Calculated properties

Formula, Symmetry, Case, Method, "Formation energy relative to the unstrained crystal at -1.5% hydrostatic volume strain, charge -1, Fermi energy at the valence band edge [meV]", "Formation energy relative to the unstrained crystal at +1.5% hydrostatic volume strain, charge -1, Fermi energy at the valence band edge [meV]", "Strain-induced change in formation energy of the defect in charge state -1 with the Fermi level at the valence band maximum, most favourable orientation, (001) biaxial strain of -2% [meV]", "Strain-induced change in formation energy of the defect in charge state -1 with the Fermi level at the valence band maximum, most favourable orientation, (001) biaxial strain of +2% [meV]", "Strain-induced shift in formation energy for the lowest-energy defect orientation, uniaxial stress along [110], -1% strain, q = -1, E_F = E_VBM [meV]", "Strain-induced shift in formation energy for the lowest-energy defect orientation, uniaxial stress along [110], +1% strain, q = -1, E_F = E_VBM [meV]"
zinc-blende GaAs, F-43m, "vacancy of Ga, in its lowest form at each charge", DFT-HSE06, -90, 66, -374, -120, -106, -46